Simulation summary

- α-cristobalite SiO2(101) surface with 4.9 single silanol groups per nm², band of the torsion of OH bonded to Si (mixed with the wag of NH2 bonded to N and Ru; one mode per cell) at the reacting site after the step O-Ru(EtCp)* + N2H4 → O-Ru(NHNH2)* + EtCpH (earlier: Ru(EtCp)(dmpd) binds at O-H and loses dmpd as Hdmpd; dmpd = 2,4-dimethylpentadienyl), 1.6 nm² per periodic cell: r2SCAN+rVV10 (remark: not checked against measurements; the product may have lower forms) surface-normal component of the infrared intensity per cell 4.1 km/mol
- reactant-side complex (gas-phase protolysis, Al(C2H5)2Cl + HCl → Al(C2H5)Cl2 + C2H6), singlet state: r2SCAN-D4//ωB97X-D3(BJ) (remark: not checked against measurements) enthalpy relative to the separated reactants at 298 K -30.9 kJ/mol
- amorphous In-Ga-Zn-O (In:Ga:Zn = 5:1:6), Zn atom (bonded to 4 O; 3.01 Å from the defect) at an O vacancy holding one H (charge -1; as H on metal; the missing O was bonded to 1 In and 2 Zn; nearest metals Zn at 1.9 Å, Zn at 2.0 Å, In at 2.4 Å, In at 2.7 Å and Zn at 2.8 Å): LAK on r2SCAN geometries (remark: such values missed their lab check; a learned potential made the glass; metals trap two of the electrons, and in HSE06 such forms are almost never as stable as charge +1) ⁶⁷Zn quadrupolar coupling constant C_Q 28.2 MHz
- NH3* → NH2* + H* on Rh(111) precovered with 1.3 hfac nm⁻², 1.57 nm² cell, hfac: hexafluoroacetylacetonate: r2SCAN+rVV10//rev-vdW-DF2 (remark: the same calculation in rev-vdW-DF2 missed its lab check on clean surfaces' barriers; the slab's lower magnetic state isn't used) transition-state energy relative to the adsorbed reactant 1.78 eV, transition-state energy relative to the separately adsorbed products 1.39 eV